{"formula": "CrSI", "sg": "Pmmn", "xc": "r²SCAN+rVV10 fit to orders, Monte Carlo", "magnetic ordering temperature T_ord (total-energy mapping method) [K]": 194}
{"formula": "CrSeI", "sg": "Pmmn", "xc": "r²SCAN+rVV10 fit to orders, Monte Carlo", "magnetic ordering temperature T_ord (total-energy mapping method) [K]": 226}
{"formula": "CrSeAt", "sg": "Pmmn", "xc": "r²SCAN+rVV10 fit to orders, Monte Carlo", "magnetic ordering temperature T_ord (total-energy mapping method) [K]": 208}
{"formula": "CrSBr", "sg": "Pmmn", "xc": "r²SCAN+rVV10 fit to orders, Monte Carlo", "magnetic ordering temperature T_ord (total-energy mapping method) [K]": 172}